DFT results

## SrSb₂S₄ (space group P2₁/c)
r2SCAN+rVV10 results
hull distance: 0.0 meV atom⁻¹
E_coh: 3.80 eV atom⁻¹
mass per unit volume: 4.33 g/cm^3
formation energy E_f calculated with spin–orbit coupling (SOC): -0.959 eV atom⁻¹

## Tl₂Cr₂TeSe₆ (space group C2/m)
r2SCAN+rVV10 results
average net Bader charge per Tl atom: 0.57 e
average net Bader charge per Cr atom: 1.26 e
average net Bader charge per Te atom: 0.93 e
average net Bader charge per Se atom: -0.77 e

## ordered Sn₀.₅Ge₀.₅O₂ (space group I4₁md)
r²SCAN results
conduction-band effective mass parallel to the ab plane: 0.26 m_e
electron mass parallel to the c-axis: 0.21 m_e

## BaSn₂VF₈ (space group P1̄)
r2SCAN+U results
Weiss constant θ: 0.32 K

## NiCu₅Ga₂ (space group Pbam)
r²SCAN results
ε′(633 nm): -7.5
imaginary dielectric function ε2(633 nm): 15

## NaBaCuF₆ (space group P312)
r²SCAN results
magnetic moment: 0.00 μB/atom

## Cs₄Rb₂BiAs (space group P6̄m2)
r2SCAN+rVV10 results
mean Cs Bader volume: 45.3 Å³
mean Rb Bader volume: 34.9 Å³
mean Bi Bader volume: 73.2 Å³
mean As Bader volume: 63.4 Å³

## BiCu₆O₈Br (space group Fm3̄m)
r2SCAN+U results
magnetic moment: 0.00 μB/atom

## La8CuAl2 (space group C2/m)
r²SCAN results
C46: 2.1 GPa

## Ca2Zn6Sn3 (space group P-62m)
r²SCAN results
Ca 3d partial density of states at the Fermi level per eV per Ca atom: 0.34
Zn 3d partial density of states at the Fermi level per eV per Zn atom: 0.006
Sn 5s partial density of states at the Fermi level per eV per Sn atom: 0.009
Sn 5p partial density of states at the Fermi level per eV per Sn atom: 0.22

## Ba₂CuMgFe₂F₁₄ (space group C2/c)
r2SCAN+U results
volume per atom: 13.1 Å³/atom

## CoIrTe₄ (space group P2/m)
r2SCAN+rVV10 results
optical reflectivity R at 450 nm: 49 %
optical reflectivity R at 550 nm: 52 %
optical reflectivity R at 633 nm: 50 %
optical reflectivity R at 650 nm: 49 %